Na2ZnSiSe4 (space group No. 82), at 2 GPa by rev-vdW-DF2+U → hole mass (harmonic mean over directions) 0.474 m_e
Cs2CuBrCl6 (space group No. 139) by LDA (remark: doubtful) → hole mass (harmonic mean over directions) 0.808 m_e
Na3Ba3As2Bi (space group No. 189), at 3 GPa by LDA → hole mass (harmonic mean over directions) 0.208 m_e
KH2PO3S (space group No. 8), +2% isotropic strain within the (001) plane by LAK → hole mass (harmonic mean over directions) 6.077 m_e, energy relative to the unstrained cell 1.929 meV/atom, mean in-plane stress, positive in tension 1.379 GPa
C18H16Cl2N4Pd (space group No. 2), at 0.5 GPa by EV93 (remark: doubtful) → hole mass (harmonic mean over directions) 8.999 m_e
Cu6SnMoS8 (space group F-43m), +3.6% shear strain between [110] and [001] by SG4 → hole mass (harmonic mean over directions) 0.543 m_e
PNO2F6 (space group C2/m) by LDA (remark: doubtful) → hole mass (harmonic mean over directions) 5.464 m_e
potassium rubidium silver oxide KRb2Ag3O6 (space group No. 12), C2/m-type order, 67% pairs of dissimilar atoms by PBEsol (remark: doubtful) → hole mass (harmonic mean over directions) 1.592 m_e